Calculated properties

Compound & System & Theory & Remark & Result \\
\hline
the gas-phase silylation RhCl3 + SiHCl3 → Rh(SiCl3)Cl2 + HCl & - & ωB97X-D3(BJ) & a ground state's spin is unsure & Rh–Cl bond distance (reacting bond, first reactant) 2.16 angstrom; Mayer bond order of the reacting Rh-Cl bond in the first reactant 1.09; Rh Hirshfeld charge (first reactant) 0.47 e \\
the product complex of the gas-phase ligand exchange RhCl3 + SiH2I2 → RhCl2I + SiH2ClI & singlet & ωB97X-D3(BJ) & - & d(Rh–Cl) for the bond broken by the reaction 3.85 angstrom; Mayer bond order of the Rh–Cl bond broken in the reaction 0.02; d(Si–I) for the bond broken by the reaction 4.27 angstrom; Mayer bond order of the Si–I bond broken in the reaction 0.00; rhodium–iodine distance for the bond that the reaction forms 2.53 angstrom; Mayer bond order (MBO) of the Rh–I bond created during the reaction 1.06 \\